First-principles data

hydroxylated m-HfO2(-111) with terminal and bridging OH coverages of 2.3 and 2.3 nm⁻², surface Hf atom (bonded to 6 O, and to P of the adsorbate; 1.8 Å below the adsorbate-free surface's top heavy atom) beside intact adsorbed PH3, θ = 0.76 nm⁻² by r2SCAN ΔSCF on r2SCAN+rVV10 geometries (remark: its lab check passed, but had no case like this; its calibration, in a metal, may not carry over; less sure for a transition metal in a compound) -> Hf 4f7/2 binding energy (referenced to the vacuum level of the adsorbate-free surface, calibrated to one measured line) 21.41 eV